Computed values

Formula; Space group; Theory; Remark; Computed offset of the absorption onset above the band gap [eV]; Direct absorption edge (α = 10 μm⁻¹) [eV]; α at 589 nm (direct transitions only) [per μm]; Limiting efficiency of a 0.5-micrometre-thick solar cell based on the direct absorption spectrum [%]
RuCsP₂O₇; C2; r2SCAN shifted to the HSE06 gap; -; 0.02; 5.93; 0.00; 7.1
GeS2; P42/nmc; r2SCAN+rVV10 shifted to the HSE06 gap; -; 0.33; 4.32; 0.00; 9.6
SrAg2GeSe2S2; C2; r2SCAN shifted to the HSE06 gap; -; 1.34; 3.12; 0.46; 9.3
LiMgRhO4; Imma; r2SCAN shifted to the HSE06 gap; -; 0.18; 2.56; 1.3; 18.2
Pt₄Zr₂HfSb₄; I4̄2m; r2SCAN shifted to the HSE06 gap; -; 0.65; 2.09; 11; 14.3
K2SmBiSe4; P2/m; r2SCAN+rVV10 shifted to the HSE06 gap; 4f levels left out; 0.23; 3.20; 0.00; 8.4
KCaMnCl6; C2/c; r2SCAN+U+rVV10 shifted to the HSE06 gap; -; 0.08; 3.29; 0.00; 12.8
BiGaTe2; R-3m; r2SCAN+rVV10 shifted to the HSE06 gap; -; 0.15; 0.75; 110; 5.9